Crystal & Symmetry & Case & Method & Remark & Result \\
\hline
zinc-doped wurtzite BeO (33.3% of cation sites) & - & stress-free, one quasi-random Be32Zn16O48 cell & DFT-r2SCAN & not checked against measurements & clamped static relative permittivity perpendicular to the c axis 8.15; static dielectric constant along c at fixed strain 9.02; ε∞ (E ⊥ c) 3.33; optical dielectric constant along the c-axis 3.40 \\
ThSi2-type yttrium disilicide & I4$_1$/amd & r2SCAN structure & DFT-r2SCAN & - & average Fermi velocity 7.87 ×10⁵ m/s \\
Si$_{46}$N$_{32}$C$_{26}$H$_{28}$ model of a-SiCN:H at 21 at% H & - & one N2 molecule, at one cell's lowest site, centred 2.57 Å from the nearest atom of the undisturbed glass, closest contact N to H 2.60 Å & rev-vdW-DF2 on r2SCAN+rVV10 geometries & not checked against measurements; the glass is a bond-switching model; for the intact gas, which may also react with the glass & energy of solution from the gas phase (negative if energetically favourable) -0.28 eV \\
formation of Ti(N(CH$_3$)$_2$)2Cl* and AlH$_3$Cl* from Ti(N(CH$_3$)$_2$)2Cl$_2$* and AlH$_3$* on the Al termination of γ-TiAl(110) & - & - & harmonic transition-state theory on r2SCAN+rVV10//rev-vdW-DF2 & the same calculation in rev-vdW-DF2 missed its lab check on barriers; the slab's lower magnetic state isn't used; further bonds break past the saddle & log10 of the forward rate constant in site⁻¹ s⁻¹ at 200 °C and unit coverages 2.5; log10 of the forward rate constant in site⁻¹ s⁻¹ at 300 °C and unit coverages 4.3; log10 of the forward rate constant in site⁻¹ s⁻¹ at 400 °C and unit coverages 5.6 \\
gas-phase reaction LaH3 + NH3 → LaH2(NH2) + H2 & - & - & r2SCAN-D4//PBE0-D3(BJ) & not checked against measurements; the reactants first form a complex; the barrier from the reactants' complex may be much higher & one-step activation enthalpy at 298 K relative to the separated reactants -76.8 kJ mol⁻¹ \\
uncovered (110) face of molybdenum & - & C atom (in C8H24N4Ta; bonded to 3 H and N; one of 8 alike) of the adsorbed product of the step Ta(NMe2)5 → Ta(NMe2)4* + NMe2*, coverage 0.89 per nm² & r2SCAN ΔSCF on r2SCAN+rVV10 geometries & its lab check passed, but had no case like this; the product may have lower forms; the hole is probably overscreened in this small cell; a charge-transfer final state, so the main line may lie higher & BE(C 1s) relative to the Fermi edge with single-line experimental calibration 286.60 eV \\
α-In$_2$Se$_3$/α-In$_2$Se$_3$ bilayer (top layer fourfold side down, bottom layer fourfold side up, stacking AcBbA BcCaB) & - & under a vertical pressure of 1 GPa, sites lettered from the bottom, anions in capitals & optB86b-vdW & not checked against measurements; a layer's own planes slip at some shifts, so it may keep its form only by symmetry & electrostatic potential jump from the vacuum below to the vacuum above -14.4 mV; interlayer shear mode (SM) frequency for rigid layers 15.2 1/cm; rigid-layer breathing mode frequency 26.9 1/cm; change in average atomic-site electrostatic potential from the bottom layer to the top layer -14.5 mV \\
AlMe3 adsorbed on θ-TaN(0001), with a full layer of NH in the places of the next N & - & coverage 1.12 per nm², intact & vdW-DF2 & not checked against measurements; an idealized termination; counts from the monomer, though the vapour can be largely dimers & electronic adsorption energy ΔE$_{ads}$, exothermic negative -0.37 eV \\
Y substituting for Ru in amorphous Ru$_{50}$Ta$_{50}$ & - & mean over sites & RPBE on r2SCAN geometries & the same calculation in r2SCAN missed its lab check; a learned potential made the glass; some hops end in hardly any well; only 2 sites gave a value; sites were chosen for an easy hop of the host's atom & activation energy offset from ruthenium self-diffusion by vacancy hopping (migration energy difference minus vacancy binding energy) -1.53 eV \\
SiI$_3$N(CH$_3$)$_2$* → N(CH$_3$)$_2$* + SiI$_3$* on the Si-terminated C49-TiSi$_2$(021) surface (a < c < b) & - & - & harmonic transition-state theory on optB88-vdW//rev-vdW-DF2 & the same calculation in rev-vdW-DF2 missed its lab check on barriers; the surface itself rearranges; an adsorbate has partly split; only an estimate, as no saddle converged & 300 °C reverse rate constant per site at unit coverages, log10(k/s⁻¹) -7.5 \\
gaseous Hf(NCO)⁺ & - & singlet, cation of: (isocyanato)hafnium & ωB97X-D3(BJ) & - & zero point energy (ZPE) 0.360 eV; min. harmonic vib. freq. 95 1/cm; highest normal-mode frequency (harmonic) 2367 1/cm \\
cobalt metal & Fm$\bar{3}$m & free-standing 1.21 nm thick (100) film, 7 atomic layers & r2SCAN on rescaled PBEsol geometries & not checked against measurements & energy per atom relative to the bulk crystal at 0 K 0.268 eV atom⁻¹; surface excess energy based on nominal area at 0 K 2.44 J m⁻² \\
m-hafnium dioxide & - & hydrogen interstitial, charge +1, atom: Hf with 7 O at 2.07 to 2.18 Å and 1 H at 2.35 Å, 2.3 Å from the defect & HSE06 ΔSCF on r2SCAN geometries & such values missed their lab check, which had only other elements; the frozen core may make Hf's shifts 10 to 20% too large & Hf 4f BE shift vs. pristine crystal 0.38 eV \\
W self-diffusion along the Σ3 (110) twist grain boundary in bcc W & - & - & RPBE & the same calculation in r2SCAN missed its lab check & W vacancy formation energy 2.85 eV; E$_f$(W_i) 8.32 eV \\
Os & P63/mmc & free-standing 1.1 nm thick (11-20) film, 8 atomic layers & PBEsol on rescaled r2SCAN geometries & not checked against measurements; the relaxation wasn't fully converged & energy per atom relative to the bulk crystal at 0 K 0.734 eV atom⁻¹; surface excess energy based on nominal area at 0 K 4.62 J m⁻² \\
amorphous InGaZnO4 (cooled at 270 K/ps) & - & O atom (neighbours Ga at 1.79 Å (which has 3 O), Zn at 2.06 Å (4 O), In at 2.15 Å (6 O); 2.83 Å from the defect) at an O vacancy (charge +1; the missing O was bonded to 1 In, 1 Ga and 2 Zn; nearest metals Ga at 1.7 Å, In at 2.4 Å, Zn at 2.4 Å, Zn at 2.9 Å and Zn at 3.4 Å) & LAK on r2SCAN geometries & a learned potential made the glass; the structure isn't a minimum in HSE06; this form is never the stable one in HSE06 & site-projected s spin magnetisation (PAW sphere) 0.006 electrons; p component of the local spin magnetization in the PAW sphere 0.077 electrons \\